Calculated properties

monolayer PtSe2 on a polar monolayer of CuBiP2Se6, √3×√3 on 1×1 cells, rotated by 30°, the polar layer strained to fit, the polar layer's dipole away from PtSe2, which lies on its side without the Cu by r²SCAN+rVV10 (remark: not checked against measurements) -> PtSe2 CB edge vs. vacuum below the polar layer -3.997 eV